With r²SCAN, we obtain for the Lu₂ZrO₅(100) surface (space group No. 12) a surface formation energy of 0.6 J/m².

With Boltzmann equation in r2SCAN, we obtain for Ga₃BO₆ (space group No. 62) (temperature: 300) an average κL at room temperature (BTE, r2SCAN) of 5.31 W m-1 K-1, a lowest directional κL at room temperature (r2SCAN) of 4.67 W m-1 K-1, a highest-to-lowest directional ratio of lattice thermal conductivity κl at room temperature obtained by solving the BTE with r2SCAN force constants of 1.31, an average phonon linewidth-to-frequency ratio at room temperature from the Boltzmann transport equation with r2SCAN of 1.93 % and an off-diagonal fraction κOD/κL at room temperature (BTE, r2SCAN) of 10.39 %.

With r2SCAN+rVV10, we obtain for double perovskite bismuth nickel manganese oxide (space group No. 14) a largest site-resolved magnetic moment of 2.61 μB, a saturation magnetization of 0.51 T and a lowest energy among non-FM spin configurations, referenced to FM of 4 meV per magnetic atom. In experiments on Bi2NiMnO6 (monoclinic double perovskite, C2), the saturation moment per atom is 0.41 μB (ceramic, 5 K, magnetic hysteresis loop).

With HSE06, we obtain for alpha-beryllium sulfate a calculated electronic band gap of 9.2 eV.

Calculations on Mg₂Ni₃O₈ (space group No. 166) with r2SCAN+U yield a density of 4.35 g/cm3 and a signed distance to the hull of all other phases (positive above) of 45 meV per atom.

Calculations on Mg₇In₅ (space group No. 65) (spin-orbit: if heavy) with isotropic Eliashberg theory in r2SCAN yield an isotropic Eliashberg Tc (r2SCAN, SOC-corrected where applicable) of 0.3 K.

Calculations on MgHg₄Te₅ (space group No. 119) with TASK yield a calculated difference between the minimum direct gap and the fundamental gap with the TASK functional of 0.00 eV.

With r²SCAN, we obtain for ZnInGeAs3 (space group C222) a density of 5.41 g/cm3, a signed distance to the hull of all other phases (positive above) of 35 meV per atom, an atomisation energy per atom of 2.97 eV per atom and a Fermi-level density of states of 0.00 per eV per atom.

With r2SCAN, from the optical spectrum, we obtain for Mg₂IrSn (space group No. 194) a conduction-electron plasma energy of 4.88 eV.

With r2SCAN+rVV10, we obtain for the CuGaTeS(110) surface (space group No. 24) a surface formation energy of 0.5 J/m².

Calculations on orthorhombic Sb2Se3 (space group Pnma) with r2SCAN+rVV10 yield a formation energy from the elements of -0.3 eV per atom. As measured, it has a formation enthalpy of -127 kJ/mol (orthorhombic).

With Boltzmann equation in r2SCAN+rVV10, with Cd's mass set to 65.4, we obtain for Cd₄TeSe₃ (space group No. 160) (temperature: 300, grain: 20, mass of: Cd, mass: 65.4) an average lattice thermal conductivity at room temperature for a grain size of 20 nm (BTE, r2SCAN, atomic mass of one element modified) of 1.49 W m-1 K-1.

Calculations on Ba₂InSbSe₅ (space group No. 36) with r2SCAN, of the electrons alone, at long wavelengths yield a refractive index anisotropy (Δn) of 0.365 and an index of refraction (n) of 2.764.

With r2SCAN+rVV10, we obtain for LiCa₃Te₄ (space group No. 221) a density of 4.28 g/cm3, a signed distance to the hull of all other phases (positive above) of 125 meV per atom, an atomisation energy per atom of 3.83 eV per atom and a Fermi-level density of states of 0.53 per eV per atom.

With r²SCAN, we obtain for the PbLa₂Te₄(100) surface (space group No. 122) an ionization potential of 4.9 eV.

With r²SCAN, we obtain for MgAg₃In₃ (space group No. 148) a density of 7.40 g/cm3, a signed distance to the hull of all other phases (positive above) of 26 meV per atom, an atomisation energy per atom of 2.59 eV per atom and a Fermi-level density of states of 0.24 per eV per atom.

With r²SCAN, we obtain for MgMo₃S₄ (space group No. 2) a magnetic moment per atom of 0.0 μB per atom.

With r²SCAN, we obtain for MnCo₄Ga₅ (space group No. 123) a magnetic moment per atom of 0.0 μB per atom.

With HSE06, of the electrons alone, at long wavelengths, we obtain for Ba₈HfTi₇O₂₄ (space group No. 107) a refractive index anisotropy (Δn) of 0.086 and an index of refraction (n) of 2.202.

Calculations on cubic strontium zirconate (space group No. 221) with HSE06 yield a calculated Eg (direct) of 5.27 eV.

Calculations on HfTi₂C (space group No. 65) with Ziman's formula (on r2SCAN's electron-phonon coupling, with PBEsol's spin-orbit correction) yield a relative increase in electron-phonon resistivity with temperature at room temperature in r²SCAN (spin-orbit correction included, if any) of 0.407 % per K.

Calculations on Mg₆SiO₈ (space group No. 225) with r²SCAN (remark: without LO-TO splitting) yield a highest optical phonon frequency at Γ of 664 cm⁻¹.

Calculations on La₄ThSbTe₄ (space group No. 87) with r2SCAN+rVV10 yield a magnetic moment per atom of 0.0 μB per atom.

With r²SCAN, we obtain for Ag₂Mg₂TeO₆ (space group No. 12) a formation energy from the elements of -1.6 eV per atom.